Computed values

Crystal, Space group, Case, Theory, Remark, Result
cubic Al3Sc, Pm-3m, "L1₂ structure, superimposed hydrostatic pressure of 8 GPa, [100] tension, other stresses relaxed, stress and strain relative to the pressurized cell", DFT-r2SCAN, past the first instability in r2SCAN, true tensile stress (at 47.5% tensile strain) 26.3 GPa
post-reaction adduct of the gas-phase exchange reaction IrCl(CO)3 + Al(N(CH3)2)3 → Ir(N(CH3)2)(CO)3 + Al(N(CH3)2)2Cl, -, 2S+1 = 1, ωB97X-D3(BJ), -, Al-Cl distance (bond that the reaction forms) 2.14 Å; Al-Cl Mayer bond order (bond that the reaction forms) 1.14
O vacancy near the interface of Hf0.5Zr0.5O2/SiO2 on the Si(001) substrate, -, "1.1 Å into the amorphous Hf0.5Zr0.5O2 from interface 2, the first interface of SiO2 with Hf0.5Zr0.5O2, at a site bonded to 1 Hf + 2 Zr", DFT-HSE06, one site in one model; a metastable level; not converged with the cell's size; a lower structure may be missing; this method missed its lab check, transition level above valence band of Si (+2/+1) 0.94 eV; transition level below conduction band of Si (+2/+1) 0.18 eV; transition level above valence band of amorphous SiO2 (+2/+1) 4.42 eV; transition level below conduction band of amorphous SiO2 (+2/+1) 3.06 eV; transition level above valence band of amorphous Hf0.5Zr0.5O2 (+2/+1) 4.06 eV; transition level below conduction band of amorphous Hf0.5Zr0.5O2 (+2/+1) 1.25 eV
α-cristobalite SiO2(101) with 4.9 single silanols per nm², -, "band of the bend of CH bonded to two C and Ru (mixed with the C-C stretch of CH bonded to two C and Ru; the 2nd highest in wavenumber of 3 such; 3 modes per cell) at the reacting site before the step O-Ru(EtCp)* + N2H4 → O-Ru(NHNH2)* + EtCpH (earlier: Ru(EtCp)(dmpd) binds at O-H and loses dmpd as Hdmpd; dmpd = 2,4-dimethylpentadienyl), 1.6 nm² cell", r2SCAN+rVV10, such values missed their lab check in r2SCAN+rVV10, harmonic wavenumber of the band's lowest mode 1016 cm-1; harmonic wavenumber of the band's highest mode 1069 cm-1
"amorphous multicomponent oxide with In, Ga and Zn cations in a mole ratio of 3:2:1", -, "O atom (bonded to 2 In and 1 Ga; to 3 In and 1 Ga without the defect; 3.87 Å from the defect) at an O vacancy holding one H (charge -1; as H on metal; the missing O was bonded to 3 In; nearest metals In at 1.9 Å, In at 2.0 Å, In at 2.4 Å, In at 3.0 Å and Ga at 3.5 Å)", HSE06 on r2SCAN geometries, "such values missed their lab check; a learned potential made the glass; metals trap two of the electrons, and in HSE06 such forms are almost never as stable as charge +1", quadrupole coupling C_Q of ¹⁷O 6.17 MHz
fluorine interstitial (F_i) in amorphous In2O3, -, "site where it relaxes to a fluoride ion in the -1 charge state, d(F–In) = 2.29, 2.29, 2.56 Å, E_F = E_C, μ_F = ½E(F2)", HSE06 (relaxed in HSE06), a learned potential made the glass; not checked against measurements; one site in one model, formation energy (charge -1) -3.09 eV
amorphous In-Ga mixed oxide with a molar In-to-Ga ratio of 1:2, -, "O atom (bonded to 3 Ga at 1.84 to 1.98 Å), undefected host, quenched structure no. 4", DFT-r2SCAN, such values missed their lab check; a learned potential made the glass, quadrupole coupling C_Q of ¹⁷O 5.77 MHz; field-gradient asymmetry η 0.58
Al(CH3CH(CH2)CH3)Cp adsorbed on Al/Cu-terminated η2-CuAl(001) (axes b < c < a), -, -, rev-vdW-DF2, -, shortest bond from adsorbate Al to surface Cu 2.33 Å; shortest bond from adsorbate Al to surface Al 3.09 Å; shortest bond from adsorbate C to surface Al 2.34 Å; longest Al-C bond length within the adsorbate 2.31 Å; longest C-C bond length within the adsorbate 1.53 Å
hexagonal GaN, -, "pair made of manganese substituting for gallium and magnesium substituting for gallium, charge -1, spin 2, about Cs symmetry, nucleus: Ga with 4 N at 1.93 to 1.95 Å, 3.18 Å from the atom with the most spin, mean of 2 alike", DD-PBE0 on HSE06 geometries, the isotropic part lacks core polarization, isotropic ⁶⁹Ga hyperfine coupling a 14.9 MHz; axial ⁶⁹Ga hyperfine coupling b (A∥ = a + 2b) 0.88 MHz
hexagonal Ta2AlC, P63/mmc, beryllium interstitial migration, DFT-r2SCAN, -, magnetic moment of Be (at the transition state) 0 μB; relaxation volume (at the transition state) 6.6 Å³; shortest Be-Al distance (at the transition state) 2.19 Å; shortest Be-Ta distance (at the transition state) 2.52 Å
gaseous AlH(OSiH3), -, name: hydrido(siloxo)aluminium, G0W0@ωB97X-D3(BJ)//ωB97X-D3(BJ), not checked against measurements, "binding energy of occupied level 1 (counted from the highest, with levels of like energy grouped) 8.2 eV; binding energy of occupied level 2 (counted from the highest, with levels of like energy grouped) 11.7 eV; binding energy of occupied level 3 (counted from the highest, with levels of like energy grouped) 12.2 eV; binding energy of occupied level 4 (counted from the highest, with levels of like energy grouped) 13.0 eV; binding energy of occupied level 5 (counted from the highest, with levels of like energy grouped) 13.8 eV; binding energy of occupied level 6 (counted from the highest, with levels of like energy grouped) 15.5 eV"
isolated Zn adatom on Rh(111), -, -, DFT-PBEsol, the same calculation in r2SCAN+rVV10 missed its lab check on barriers, hopping diffusion barrier in the easiest direction 0.112 eV
Si vacancy near the SiO2/Si0.75Ge0.25(001) interface (Si0.75Ge0.25 strained to Si), -, "depth in Si0.75Ge0.25 = 0.9 Å, relative to interface 1", TASK, one site in one model; the defect moves or rebonds away from this site; includes a wider rearrangement of the stack; the same calculation in HSE06 missed its lab check, transition level above valence band of Si0.75Ge0.25 (0/-1) 0.49 eV
rutile SnO2, -, "calcium substituting for tin, total spin moment of 2 μB in the +2 charge state and 3 μB in the +1 charge state, with a metastable structure in the +2 charge state", HISS, "may be a broken-symmetry spin state; the spin is unsure; the carrier's state changes on the way, so the curve is extrapolated; from an extrapolated curve; such barriers missed their lab check, and real ones can be far lower", classical capture barrier from the configuration-coordinate curves (electron capture at charge +2) 0.67 eV
fluorinated (-111) facet of m-HfO2 carrying 18.3 F per nm², -, "one impact of a neutral 25 eV Ar atom, incident along the normal, on a line that passes 1.88 Å from F 1.8 Å above the top and 1.18 Å from F 1.2 Å above the top, slab at 0 K, at the moment of the greatest force on the projectile", DFT-r2SCAN, "not checked against measurements; one trajectory, not a mean", potential energy (relative to the slab at rest and the projectile far away) 7.61 eV
C-type Y2O3, -, "oxygen interstitial, spin-polarized, total moment 1 μB at charge state +1 and 0 μB at charge state 0", DFT-r2SCAN, the host also self-traps holes; such energies were too low in their lab check, vertical photoionization energy (hole release from charge +1) 1.36 eV
zinc blende GeSi, -, "oxygen substituting for germanium, ordered supercell, q = -1, 1 unpaired electron, off-site O (interstitial–vacancy-like), no phonon–carrier scattering", HSE06 (partly with r2SCAN force constants) + T-matrix and Boltzmann transport, "the same calculation in r2SCAN missed its lab check on dopants that give free carriers; leaves out scattering by the defect's spin or reorientation; from a small supercell, whose images affect the defect strongly; the real, disordered material conducts heat much less well", threshold defect concentration (lowering the lattice thermal conductivity at 300 K by 10%) 1.4e+18 cm⁻³; threshold defect concentration (lowering the lattice thermal conductivity at 300 K by 50%) 2.1e+19 cm⁻³
the reaction Ru(cymene)(tmm)* + O* → Ru(cyclo[C(CH(CH3)2)CHCHC(CH2)CHCH])(tmm)* + OH* on Ru(0001) precovered with 5.0 O per nm², -, "1.59 nm² cell, cymene: p-cymene, tmm: trimethylenemethane", harmonic transition-state theory on optB88-vdW//rev-vdW-DF2, "the same calculation in rev-vdW-DF2 missed its lab check on clean surfaces' barriers; may be too fast, as any rise to the separated fragments isn't counted", "log10 of the forward rate constant in s⁻¹ (200 °C, per site at unit coverages) 0.3; log10 of the forward rate constant in s⁻¹ (300 °C, per site at unit coverages) 2.5; log10 of the forward rate constant in s⁻¹ (400 °C, per site at unit coverages) 4.1"
gaseous ZnMe(dmp), -, name: (3-dimethylaminopropyl)(methyl)zinc, G0W0@ωB97X-D3(BJ)//ωB97X-D3(BJ), -, "binding energy of occupied level 1 (counted from the highest, with levels of like energy grouped) 8.4 eV"
reaction AlBr* + H* → Al* + HBr* on Al-terminated D023-ZrAl3(110), -, -, harmonic transition-state theory on optB88-vdW//rev-vdW-DF2, "the same calculation in rev-vdW-DF2 missed its lab check on barriers; the path's real top is probably higher; only an estimate, as no saddle converged", "log10 of the forward rate constant in s⁻¹ (200 °C, per site at unit coverages) -3.9; log10 of the forward rate constant in s⁻¹ (300 °C, per site at unit coverages) -0.7; log10 of the forward rate constant in s⁻¹ (400 °C, per site at unit coverages) 1.5; log10 of the backward rate constant in s⁻¹ (300 °C, per site at unit coverages) 12.0"
clean GaAs(110), -, "reaction Sb(CH3)3(g) → Sb(CH3)2* + CH3* (dissociative adsorption; Sb(CH3)2 goes to the As atom and CH3 to the Ga atom) at two bonded surface atoms (bare Ga and bare As), 1.35 nm² cell", transition-state theory on r2SCAN+rVV10, this method missed its lab check on barriers; a higher saddle may lie on the way, "log10 of the rate of crossing the barrier in s⁻¹ (from the gas at 1 Torr, per free site, 400 °C) -5.3; log10 of the rate of crossing the barrier in s⁻¹ (from the gas at 1 Torr, per free site, 550 °C) -4.2; log10 of the rate of crossing the barrier in s⁻¹ (from the gas at 1 Torr, per free site, 700 °C) -3.4; log10 of the rate constant of crossing the barrier in s⁻¹ (from the adsorbed state, 400 °C) -0.8; log10 of the rate constant of crossing the barrier in s⁻¹ (from the adsorbed state, 550 °C) 1.7; log10 of the rate constant of crossing the barrier in s⁻¹ (from the adsorbed state, 700 °C) 3.4"
4H-SiC, -, "pair made of vanadium substituting for silicon and phosphorus substituting for carbon, global-minimum configuration found for each charge state", DFT-HSE06, not checked against measurements, relaxation volume (charge 0) 15.0 Å³; slope of the formation energy with tensile biaxial strain in the (001) plane (charge 0) -498 meV/%; slope of the formation energy with tensile strain under uniaxial stress along [100] (charge 0) -197 meV/%
amorphous In-Ga-Zn oxide (In:Ga:Zn = 2:1:2), -, "Ga atom (bonded to 4 O; 3.76 Å from the defect) at interstitial H (charge +1; as a hydroxyl; nearest metals In at 2.5 Å, In at 2.5 Å, In at 2.7 Å, Zn at 3.0 Å and In at 3.3 Å)", DFT-r2SCAN, such values missed their lab check; a learned potential made the glass, quadrupole coupling C_Q of ⁷¹Ga -10.5 MHz; field-gradient asymmetry η 0.29
orthorhombic ZrSi2, Cmcm, "tantalum diffusion via vacancies, replacing Zr, paired with a vacancy on the Zr sublattice, axis lengths c < a < b", PBEsol on r2SCAN geometries, not checked against measurements, solute-vacancy binding energy (positive if they attract) 0.27 eV